Q: What does r2SCAN+SOC give for CaCuIn2 in Cmcm (at 1 GPa)?
A: The electronic density of states near the Fermi level (within about 0.2 eV) is 0.277 states/eV per atom.

Q: What does DFT (r2SCAN) give for Ga4B2As3Sb3 in P3m1 (+1.5% biaxial strain in the (0001) plane) (remark: without LO-TO splitting)?
A: The highest optical phonon frequency at Γ is 630 cm-1.

Q: What does DFT (r2SCAN) give for TaMo$_{5}$ in #65 (at a pressure of 5 GPa)?
A: The mean atomic volume is 15.7 A^3/atom.

Q: What does MS0 give for Au$_{2}$Cd$_{3}$ in #166?
A: The mean atomic volume is 18.8 A^3/atom.

Task: estimate the hybrid DFT (HSE06) result for Sc$_{2}$HfGa$_{5}$ in #107.
Answer: electronic density of states near the Fermi level (within about 0.2 eV) 0.288 states/eV per atom

Q: What does hybrid DFT (HSE06) give for LaFe2C2 in I4/mmm (+3% biaxial strain in the (001) plane)?
A: The mean atomic volume is 12.6 A^3/atom.

Task: estimate the WC result for La$_{2}$LuAlO$_{6}$ in #14 (remark: doubtful).
Answer: electron band mass 2.29 m₀

Q: What does DFT (PBEsol) give for Mo$_{2}$AsP in #31?
A: The Debye temperature from elastic constants is 484.8 K.